Computed values

With r²SCAN+D4, we obtain for Lu2S2BrI [Pmm2, orthorhombic] a calculated smallest direct gap of 2.947 eV.
Calculations on Si3GeC6 [Cm, monoclinic] (+0.75% biaxial strain parallel to (100)) with HSE06 hybrid DFT yield a calculated smallest direct gap of 1.943 eV, an energy relative to the unstrained cell of 1.831 meV/atom and a mean in-plane stress, positive in tension of 3.843 GPa.
With DD-r²SCANH, we obtain for Na3In3SeS5 [P31m, trigonal] (P = 2 GPa) a calculated smallest direct gap of 3.687 eV.
Calculations on KLu2NbO6 [C2/m, monoclinic] with DD-RSH-CAM yield a calculated smallest direct gap of 6.759 eV.
Calculations on Mo2SSe2Te [R3m, rhombohedral] (+1.2% biaxial strain parallel to (0001)) with HSE06+D3(BJ) yield a calculated smallest direct gap of 0.872 eV.
Calculations on GeTiO4 [Cc, monoclinic] ((100) in-plane biaxial strain of +2%, no out-of-plane cell relaxation) with HSE12 yield a calculated smallest direct gap of 6.814 eV.
With HSEsol, we obtain for InAl3N4 [P3m1, trigonal] (+1.6% biaxial strain parallel to (0001)) a calculated smallest direct gap of 2.627 eV.
With B3LYP, we obtain for LaRhTe [F-43m] a calculated smallest direct gap of 1.966 eV.
Calculations on Sr2NCl [R-3m] with DD-RSH-CAM yield a calculated smallest direct gap of 3.752 eV.
With DFT (PBEsol), we obtain for BaO (barium oxide) [P6_3/m, hexagonal] a calculated smallest direct gap of 1.587 eV. Experimentally, BaO (NaCl type, Fm-3m) has a smallest direct gap of 3.98 eV (single crystal, 2 K, direct gap at X point).
With vdW-DF-cx, we obtain for Ca2MgO3 [Immm] (at 3 GPa) a calculated smallest direct gap of 4.404 eV.
With HSE06 hybrid DFT, we obtain for Al3GaP2As2 [Amm2, orthorhombic] (uniaxial strain ε = -1.6% along [100]) a calculated smallest direct gap of 2.087 eV.
With LAK, we obtain for In2CO [I-42d, tetragonal] a calculated smallest direct gap of 0.449 eV.
Calculations on Cs3RbCl4 [Cmmm, orthorhombic] with MS1 yield a calculated smallest direct gap of 5.580 eV.
Calculations on Rb2SeCl4IBr [I4mm, tetragonal] (applied [100]–[001] shear of +0.75%) with DD-r²SCANH yield a calculated smallest direct gap of 3.566 eV.
Calculations on TiPt2O6 [P-31m] with B3LYP yield a calculated smallest direct gap of 2.636 eV.
With B3LYP, we obtain for NaLa2InTe4 [P2/m, monoclinic] a calculated smallest direct gap of 2.189 eV, a shear modulus (Hill average) of 14.25 GPa, a Young's modulus (Hill average) of 35.87 GPa, a Poisson's ratio (Hill average) of 0.259, a longitudinal speed of sound in a polycrystal of 2.970 km/s and a transverse speed of sound in a polycrystal of 1.694 km/s.
With DFT (PBEsol), we obtain for CaSnP2O8 [C2/m, monoclinic] a calculated smallest direct gap of 3.634 eV.
Calculations on LiZnSbO4 [I-4] with M06 yield a calculated smallest direct gap of 4.668 eV.
Calculations on orthorhombic perovskite lanthanum indate (-2.25% axial strain along [100] at fixed cross-section) with r²SCAN0 yield a calculated smallest direct gap of 5.806 eV, an energy relative to the unstrained cell of 5.896 meV/atom and a uniaxial stress, positive in tension of -6.161 GPa.
With evGW@r²SCAN, we obtain for SrScAgSe3 [Cmcm, orthorhombic] a calculated smallest direct gap of 2.881 eV.
Calculations on Mg3Cd2ZnSe6 [P3m1] with HSE06 hybrid DFT yield a calculated smallest direct gap of 2.120 eV.
With PBE0-1/3, we obtain for Al7P2As3Sb2 [R3m] (+1.5% biaxial strain in the (10-10) plane) a calculated smallest direct gap of 2.239 eV.
With DD-r²SCANH, we obtain for pseudowollastonite-type strontium metasilicate a calculated smallest direct gap of 8.656 eV.